Computed values

When iridium thermal ALD on Ir(100) with [Ir(η⁵-C5H4Me)(η⁴-1,3-C6H8)] as the metal source and N2H4 as the counter-reactant (doses: 10 Pa for 2 s then 100 Pa for 10 s, with 5 s purges, chd: 1,3-cyclohexadiene) is calculated with a mean-field microkinetic model on optB88-vdW//rev-vdW-DF2 (worse than guessing on published processes) (remark: this model missed its lab check; the precursor already loosens a ligand as it lands; the model has no sink for the precursor's carbon, so any that stays limits growth; self-limited growth, with solid C favoured), the net Ir growth per cycle (300 °C) is 0.25 atoms/nm².